Calculated properties

Crystal  Space group  System  Theory  Remark  Result
ScFeAl2  P4/mmm  (110) surface, 4.1 Å film  HSE06  doubtful  degree of spin polarisation around E<sub>F</sub> 11.42 %
Pt<sub>5</sub>Pd<sub>2</sub>Zn  Pbam  Mn<sub>Pt</sub> defect (site 3 of 3), 10% Mn  HSE06  -  degree of spin polarisation around E<sub>F</sub> -18.57 %; net μ<sub>spin</sub> per cell 7.343 Bohr magnetons; largest on-site spin moment 4.377 Bohr magnetons